First-principles data

1. orthorhombic Y3Mg2RhIr2In in Amm2, #38: DFT (r2SCAN) DOS at the Fermi level 0.65 per eV per atom
2. FeRu3O6 in Cmmm: r2SCAN+U zz component of the Fe electric-field-gradient tensor in its principal axis system 14.6 ×10²¹ V/m², EFG asymmetry parameter η at the Fe site 0.99
3. tetragonal Sc2RuGe in P4/mmm, #123: DFT (r2SCAN) shortest Sc–Ge distance 2.82 Å, shortest Sc–Ru distance 2.82 Å
4. trigonal LaIrCl in P-3m1, #164: r2SCAN+rVV10 minimum Ir–Ir interatomic distance 2.50 Å, shortest La–Cl distance 3.00 Å